Simulation summary

Task: estimate the transition-state theory on rev-vdW-DF2//r²SCAN+rVV10 (no better than guessing on published processes) result for the initial uptake of MoO2Cl2 with no inhibitor on bare Mo(110) versus 4H-SiC(0001), with one OH on each top Si atom (at 10 Pa precursor) (remark: this method missed its lab check on sticking probabilities; first steps on ideal surfaces, not a film's selectivity; this approach missed its lab check on selectivity; uptake on Mo(110) may be too high; uptake on hydroxylated SiC is rough).
Answer: log10 of the uptake rate on Mo(110) over that on hydroxylated SiC at 250 °C 9.8, log10 of the uptake rate on Mo(110) over that on hydroxylated SiC at 400 °C 9.0 and log10 of the uptake rate on Mo(110) over that on hydroxylated SiC at 550 °C 8.4